Simulation summary

At the r²SCAN level, the (101) face of Ni2ScSi2 (I4/mmm, #139) (terminated by a half-occupied layer of Sc over Ni) shows a shift of the outer Sc atoms toward the vacuum, relative to the slab midplane of -0.39 Å.
At the r²SCAN+rVV10 level, the (10-1) surface of Y6Se5 (C2/m) (ending in Y6Se5 over Y6Se5) shows a shift of the outer Se atoms toward the vacuum, relative to the slab midplane of 0.28 Å.
According to r²SCAN+U, the (10-1) face of CoTi2O10P2 (P2_1/c, #14) (terminated by O over O, O, a half-occupied layer of P, O, O and Ti) has a shift of the outer O atoms toward the vacuum, relative to the slab midplane of 0.25 Å.
At the r²SCAN+rVV10 level, the (001) surface of AgSb2F12 (P-1) (ending in F over F and SbF) (remark: The electron affinity lies outside the usual range, so it may be wrong) shows a shift of the outer F atoms toward the vacuum, relative to the slab midplane of 0.01 Å.